{"formula": "PtZr7O16", "sg": "P1", "xc": "HSE06", "theoretical band gap [eV]": 3.86}
{"formula": "monoclinic TiPb3O5", "sg": "P21", "xc": "HSE06", "theoretical band gap [eV]": 3.51}